Calculated properties

Q: What does r2SCAN + spin-orbit coupling give for electrons in CuSbAs2 in I-42d (remark: The undoped crystal's own electrons and holes change the coefficient by 10 μV/K or more up to 10²⁰ per cm³ at 300 K, up to 10²⁰ at 600 K and up to 10²¹ at 900 K, and the second set's often at heavier doping and lower temperature too. Those values, of which some even have their sign reversed, hang on the overlap, and on giving electrons and holes the same relaxation time. r2SCAN can close a real gap. HSE06 gives these bands no gap)?
A: The (PF/τ)_max (300 K) is 11 ×10¹⁰ W/(m K² s), the (PF/τ)_max (600 K) is 34 ×10¹⁰ W/(m K² s) and the (PF/τ)_max (900 K) is 50 ×10¹⁰ W/(m K² s).